First-principles data

We ran HISS + one-dimensional multiphonon theory with HSE06 coupling on Ir on Ga's site in wurtzite GaN (space group P63mc) (net spin 0 μB at charge +2 and 1 μB at charge +1) (remark: such values missed their lab check badly, and real capture can be far faster) and found that its hole capture cross section by direct multiphonon emission at 300 K for the defect in charge state +1 is 8.7e-20 cm².